Computed values

PET-OMat-S (machine-learned potential) predicts that the Zr8Cu(100) surface in I4/mmm, #139 (thickness t = 14.2 Å) has a surface energy of 1.7 J m⁻².

MACE-MPA-0 (machine-learned potential) gives the Hf5MnFe4(110) surface in P4/mmm, #123 (thickness t = 4.4 Å) a surface energy of 2.0 J m⁻².